According to r2SCAN, SrAl2Sb2O7 (R32) has a hole-polaron mass m_pol of 7.9 m_0.
At the r2SCAN+rVV10 and r2SCAN level, AgInTeS (Cc) shows a hole-polaron mass m_pol of 0.38 m_0.
According to r2SCAN, Zr2ON2 (P1) has a hole-polaron mass m_pol of 2.7 m_0.
At the r2SCAN level, La2ScInO6 (P21/c) shows a hole-polaron mass m_pol of 2.7 m_0.
At the r2SCAN+rVV10 and r2SCAN level, PdSnS3 (C2/m) shows a hole-polaron mass m_pol of 1.4 m_0.
According to r2SCAN, 6H-perovskite Ba3MgSb2O9 has a hole-polaron mass m_pol of 6.4 m_0.
According to r2SCAN+rVV10 and r2SCAN, BaCaZnSb2 (Cmc21) has a hole-polaron mass m_pol of 0.39 m_0.
At the r2SCAN+rVV10 and r2SCAN level, ZnIn2TeS3 (P1) shows a hole-polaron mass m_pol of 0.56 m_0.
At the r2SCAN+rVV10 and r2SCAN level, Ag2CdSnS4 (Pc) shows a hole-polaron mass m_pol of 1.3 m_0.
At the r2SCAN+rVV10 and r2SCAN level, ordered CdTe0.75Se0.25 (Pmm2) shows a hole-polaron mass m_pol of 0.44 m_0.
According to r2SCAN, CuCdGaS3 (Cm) has a hole-polaron mass m_pol of 0.91 m_0.
At the r2SCAN level, CdTiO3 (Pmc21) shows a hole-polaron mass m_pol of 9.8 m_0.
At the r2SCAN+rVV10 and r2SCAN level, ordered AgAlTe1.5Se0.5 (C2) shows a hole-polaron mass m_pol of 0.46 m_0.
According to r2SCAN, LaGaOSe2 (Pca21) has a hole-polaron mass m_pol of 1.3 m_0.
At the r2SCAN+rVV10 and r2SCAN level, ordered Sr0.8Ca0.2Te (I4/mmm) shows a hole-polaron mass m_pol of 0.86 m_0.
According to r2SCAN, Al2CS (I-42d) has a hole-polaron mass m_pol of 1.1 m_0.
According to r2SCAN, AuAl5S8 (F-43m) has a hole-polaron mass m_pol of 1.6 m_0.
At the r2SCAN level, BiScO3 (Pnma) shows a hole-polaron mass m_pol of 7.6 m_0.
At the r2SCAN level, ZnTiO3 (Cmc21) shows a hole-polaron mass m_pol of 5.7 m_0.
At the r2SCAN level, TlAs2O6 (P-31m) shows a hole-polaron mass m_pol of 4.5 m_0.
According to r2SCAN+rVV10 and r2SCAN, Sr2MgBiSb (Cmc21) has a hole-polaron mass m_pol of 0.64 m_0.
At the r2SCAN level, La3Sc5O12 (Ia-3d) shows a hole-polaron mass m_pol of 5.8 m_0.
At the r2SCAN level, chalcopyrite MgSiAs2 (I-42d) shows a hole-polaron mass m_pol of 0.37 m_0.
According to r2SCAN, ErCuS2 (Pnma) has a hole-polaron mass m_pol of 1.2 m_0.
According to r2SCAN, O3-NaRhO2 has a hole-polaron mass m_pol of 10 m_0.
At the r2SCAN level, orthorhombic AgGaS2 shows a hole-polaron mass m_pol of 1.1 m_0.
According to r2SCAN, 6H-ZnSe has a hole-polaron mass m_pol of 1.1 m_0.
At the r2SCAN level, ordered In0.5Ga0.5N (I-42d) shows a hole-polaron mass m_pol of 1.2 m_0.
At the r2SCAN level, ZnGeO3 (C2/c) shows a hole-polaron mass m_pol of 5.8 m_0.
At the r2SCAN level, Zr2Pt2AlBi (I-42d) shows a hole-polaron mass m_pol of 2.0 m_0.
At the r2SCAN level, Ca2Mg2As2O (I4/mmm) shows a hole-polaron mass m_pol of 0.66 m_0.
According to r2SCAN+rVV10 and r2SCAN, Y4OsBr4 (C2/c) has a hole-polaron mass m_pol of 5.0 m_0.